Calculated properties

Within r2SCAN meta-GGA, a Zn atom (neighbours O at 1.94, 1.97 and 2.01 Å; H at 1.63 Å; nearest metal Zn at 2.86 Å; 1.63 Å from the defect) at an O vacancy holding two H (charge 0; as two H on metals; the missing O was bonded to 2 In and 2 Zn; nearest metals Zn at 2.1 Å, Zn at 2.1 Å, In at 2.2 Å, In at 2.8 Å and Zn at 3.2 Å) in amorphous In-Zn-O with In:Zn = 1:5 (remark: such values missed their lab check; a learned potential made the glass; the sign means little, as η is near 1) is found to have a quadrupole coupling C_Q of ⁶⁷Zn of -9.1 MHz and a field-gradient asymmetry η of 0.95.

Within ωB97X-D3(BJ), the activated complex through which PH3 oxidatively adds to Rh(CH2CHCH2)(CO)2 in the gas phase to yield RhH(CH2CHCH2)(PH2)(CO)2 (singlet PES) is found to have a magnitude of the imaginary frequency of 43 cm-1 and a total Hirshfeld charge on the first reactant's atoms of 0.04 e.

A W atom occupying a Sb lattice site in BiSbTe3 (P2/m, #10) (alloy with ordered site occupancies, growth conditions best suited to forming the defect, μ_W − μ_W(elemental) = 0 eV, μ_Sb − μ_Sb(elemental) = -0.08 eV) was studied in r2SCAN+rVV10 with HSE06 band edges (remark: an unsure finite-size correction; not checked against measurements), where its formation energy with Fermi level at valence band top (charge 0) equals 1.56 eV and its formation energy with Fermi level in mid gap equals 1.56 eV.

A Ga atom (bonded to 4 O; to 5 O without the defect; 2.12 Å from the defect) at an O vacancy (charge +2; the missing O was bonded to 1 In and 2 Ga; nearest metals Ga at 2.1 Å, In at 2.2 Å, Ga at 2.6 Å, Ga at 2.8 Å and In at 3.6 Å) in amorphous In-Ga-O with In:Ga = 2:1 was studied in LAK on r2SCAN geometries (remark: such values missed their lab check; a learned potential made the glass; includes a lasting rearrangement of the glass), where its quadrupole coupling C_Q of ⁷¹Ga equals 36.6 MHz.

gaseous CoCp(C2Me2)(CO) (name: (2-butyne)(carbonyl)(cyclopentadienyl)cobalt) was studied in G0W0@ωB97X-D3(BJ)//ωB97X-D3(BJ) (remark: not checked against measurements), where its binding energy of occupied level 1 (counted from the highest, with levels of like energy grouped) equals 7.1 eV, its binding energy of occupied level 2 (counted from the highest, with levels of like energy grouped) equals 7.4 eV, its binding energy of occupied level 3 (counted from the highest, with levels of like energy grouped) equals 7.5 eV, its binding energy of occupied level 4 (counted from the highest, with levels of like energy grouped) equals 7.8 eV, its binding energy of occupied level 5 (counted from the highest, with levels of like energy grouped) equals 9.3 eV and its binding energy of occupied level 6 (counted from the highest, with levels of like energy grouped) equals 9.4 eV.

Within rev-vdW-DF2, AlF2(CH3CH(CH2)CH3) adsorbed on Al-terminated D0₂₃-ZrAl3(110) (remark: this method missed its lab check on binding energies) is found to have a harmonic free energy of adsorption at 10 Pa (200 °C) of -0.77 eV, a harmonic free energy of adsorption at 10 Pa (300 °C) of -0.49 eV and a harmonic free energy of adsorption at 10 Pa (400 °C) of -0.21 eV.

Within r2SCAN+rVV10, the reaction Si-CH3 + H2S → Si-SH + CH4 of one molecule with one Si-CH3 bond in porous organosilica glass (SiCOH) with Me/Si = 2/3 (simulation cell: Si27C18O45H54) (product formed by breaking one 1.84 Å Si-C bond singled out for a low TS, attacked Si center bearing 3 O and 1 C, outgoing C attached to 3 H and 1 Si with its other bonds 111°, 111° and 112° from the one that breaks) (remark: the glass is a bond-switching model) is found to have a distance from the attacked Si to the molecule's S of 2.12 Å.

Within HISS + one-dimensional multiphonon theory with HSE06 coupling, a Zn atom occupying a Hf lattice site in zircon-type HfSiO4 (μ_tot(q = 0) = 0 μB, μ_tot(q = -1) = 1 μB, q = -1 in a metastable atomic configuration) (remark: a lower electronic state was found; one charge is never the lowest (negative U); one vibration describes it poorly; from an extrapolated curve; such values missed their lab check badly, and real capture can be far faster) is found to have a direct multiphonon capture cross-section at 300 K (electron capture at charge 0) of 5.4e-16 cm².